First-principles data

We ran r2SCAN meta-GGA on Hf2ZrTiO8 (space group P-42m) (remark: doubtful: it includes the strain energy of another functional's geometry) and found that its formation energy from the elements is -3.72 eV/atom.

When Ni2GeSi (space group Pmn2_1) is calculated with SevenNet-0 (machine-learned potential), the formation energy from the elements is -0.40 eV/atom.

When tetragonal strontium hafnate is calculated with SCAN (remark: doubtful: it includes the strain energy of another functional's geometry), the formation energy from the elements is -3.76 eV/atom. Measurements on SrHfO3 (monoclinic) find a formation enthalpy of -1783.6 kJ/mol (298 K).

When tantalum pentoxide (space group C2/m) is calculated with LAK (remark: doubtful: it includes the strain energy of another functional's geometry), the formation energy from the elements is -3.18 eV/atom. Experiment gives Ta2O5 (phase not stated) a formation enthalpy of -2100 kJ/mol (298 K).

We ran DFT-LDA on Ga3PAsSb (space group P3m1) and found that its formation energy from the elements is -0.23 eV/atom.

We ran r2SCAN+SOC on Na2CdPb (space group F-43m) (remark: doubtful: it includes the strain energy of another functional's geometry) and found that its formation energy from the elements is -0.24 eV/atom.

We ran r2SCAN meta-GGA on orthorhombic TiNiSi (space group Pnma) (remark: doubtful: it includes the strain energy of another functional's geometry) and found that its formation energy from the elements is -0.87 eV/atom.

When NiPt3Pd2Au2 (space group Fmm2) is calculated with GGA-PBE, the formation energy from the elements is 0.04 eV/atom.